[HSE06] WMoSSe3, neutral Se vacancy (site 2 of 3) in a sheet, 36-atom cell, from the pure elements: formation enthalpy = 2.85 eV
[r²SCAN] indium bismuth oxide (InBiO2) in R-3m: N(E) within ~0.2 eV of E_F = 0.136 states/eV per atom